Calculated properties

Calculations on SrNbIr [P4/nmm] with r2SCAN yield a position of the reflectivity dip of 520 nm and a reflectivity at the bottom of the spectral dip of 33 %. With r2SCAN, we obtain for the Hf-Pd-Pt-Au compound HfPdPtAu [I-4m2] a position of the reflectivity dip of 520 nm and a reflectivity at the bottom of the spectral dip of 48 %. Calculations on the calcium cobalt silicide CaCoSi3 [Cmmm] with r2SCAN yield a position of the reflectivity dip of 570 nm and a reflectivity at the bottom of the spectral dip of 35 %. With r2SCAN, we obtain for the Ti-Fe-Ni compound Ti3Fe2Ni [P4/mmm] a position of the reflectivity dip of 500 nm and a reflectivity at the bottom of the spectral dip of 48 %. Calculations on the Sr-Rh-Pd-Al compound Sr2RhPdAl4 [Amm2] with r2SCAN yield a position of the reflectivity dip of 400 nm and a reflectivity at the bottom of the spectral dip of 37 %. With r2SCAN, we obtain for Hf4ZnC2Sb [P-6m2] a position of the reflectivity dip of 410 nm and a reflectivity at the bottom of the spectral dip of 36 %. With r2SCAN, we obtain for the Sc-Ni-Sn compound ScNiSn [P-62m] a position of the reflectivity dip of 440 nm and a reflectivity at the bottom of the spectral dip of 49 %. With r2SCAN, we obtain for the Hf-Ti compound Hf3Ti [Pmm2] a position of the reflectivity dip of 690 nm and a reflectivity at the bottom of the spectral dip of 55 %. Calculations on ZrNbRu2 [P4/mmm] with r2SCAN yield a position of the reflectivity dip of 740 nm and a reflectivity at the bottom of the spectral dip of 49 %. Calculations on the potassium palladium oxide K4PdO4 [I4/m] with r2SCAN yield a position of the reflectivity dip of 530 nm and a reflectivity at the bottom of the spectral dip of 2 %. Calculations on Mo2IrPd [Pmm2] with r2SCAN yield a position of the reflectivity dip of 740 nm and a reflectivity at the bottom of the spectral dip of 57 %. Calculations on the lanthanum palladium bismuth arsenide LaPd2BiAs [P4/nmm] with r2SCAN yield a position of the reflectivity dip of 700 nm and a reflectivity at the bottom of the spectral dip of 44 %. With r2SCAN, we obtain for the niobium vanadium aluminum boride Nb2VAlB8 [P6/mmm] a position of the reflectivity dip of 460 nm and a reflectivity at the bottom of the spectral dip of 47 %. Calculations on the Sr-Rh-Al compound Sr2Rh2Al [Immm] with r2SCAN yield a position of the reflectivity dip of 440 nm and a reflectivity at the bottom of the spectral dip of 43 %. With r2SCAN, we obtain for the Y-Ni-Al compound Y2NiAl7 [I4_1md] a position of the reflectivity dip of 440 nm and a reflectivity at the bottom of the spectral dip of 56 %. Calculations on the calcium copper gold silicide CaCuAuSi2 [I-4m2] with r2SCAN yield a position of the reflectivity dip of 620 nm and a reflectivity at the bottom of the spectral dip of 36 %. Calculations on the Zr-Rh compound Zr3Rh2 [P4/mmm] with r2SCAN yield a position of the reflectivity dip of 460 nm and a reflectivity at the bottom of the spectral dip of 41 %. With r2SCAN, we obtain for the copper germanide Cu5Ge2 [R3m] a position of the reflectivity dip of 560 nm and a reflectivity at the bottom of the spectral dip of 31 %. Calculations on Ca2YSe3 [Immm] with r²SCAN+rVV10 yield a position of the reflectivity dip of 660 nm and a reflectivity at the bottom of the spectral dip of 3 %. With r²SCAN+rVV10, we obtain for La6SbAs2P3 [C2/m] a position of the reflectivity dip of 520 nm and a reflectivity at the bottom of the spectral dip of 30 %. With r2SCAN, we obtain for the Gd-Rh compound GdRh [Pm-3m] a position of the reflectivity dip of 510 nm and a reflectivity at the bottom of the spectral dip of 36 %. Calculations on the La-Au-Ga compound La2Au2Ga [P4/mbm] with r2SCAN yield a position of the reflectivity dip of 430 nm and a reflectivity at the bottom of the spectral dip of 42 %. With r2SCAN, we obtain for the Zn-Ga compound Zn5Ga3 [I-4m2] a position of the reflectivity dip of 570 nm and a reflectivity at the bottom of the spectral dip of 82 %. Calculations on the Sc-Ni-Zn compound ScNi2Zn [I4/mmm] with r2SCAN yield a position of the reflectivity dip of 540 nm and a reflectivity at the bottom of the spectral dip of 47 %. Calculations on CaPd2AsP [I4mm] with r2SCAN yield a position of the reflectivity dip of 450 nm and a reflectivity at the bottom of the spectral dip of 39 %. Calculations on YCu6Al6 [Immm] with r2SCAN yield a position of the reflectivity dip of 470 nm and a reflectivity at the bottom of the spectral dip of 54 %. Calculations on the Co-Ni compound Co2Ni [Immm] with r2SCAN yield a position of the reflectivity dip of 530 nm and a reflectivity at the bottom of the spectral dip of 59 %. Calculations on the calcium zirconium tantalum nitride Ca4ZrTa3N8 [R-3m] with r2SCAN yield a position of the reflectivity dip of 660 nm and a reflectivity at the bottom of the spectral dip of 13 %. With r²SCAN+rVV10, we obtain for Ca4AuBiO [I4mm] a position of the reflectivity dip of 750 nm and a reflectivity at the bottom of the spectral dip of 11 %. With r2SCAN, we obtain for Ag4BiSb [F-43m] a position of the reflectivity dip of 450 nm and a reflectivity at the bottom of the spectral dip of 57 %. With r2SCAN, we obtain for the lanthanum rhodium indium germanide La3RhIn3Ge2 [P-62m] a position of the reflectivity dip of 490 nm and a reflectivity at the bottom of the spectral dip of 49 %. With r2SCAN, we obtain for the Ti-Pd-Ag compound TiPd2Ag [P4/mmm] a position of the reflectivity dip of 480 nm and a reflectivity at the bottom of the spectral dip of 48 %.